Computed values

c-BN, Cr$_{\mathrm{B}}$ defect, charge +1, spin 1, about Td symmetry, nucleus: B with 4 N at 1.56 to 1.57 Å, 4.43 Å from the atom with the most spin, mean of 12 alike
functional: PBEsol on HSE06 geometries
¹¹B isotropic HFCC: -0.02 MHz
¹¹B anisotropic hyperfine constant b (A∥ = a + 2b): 0.27 MHz
boron-11 quadrupole coupling constant (QCC): 0.15 MHz
∫(ρ↑ − ρ↓) dV over the atom's Voronoi cell: 0.000 electrons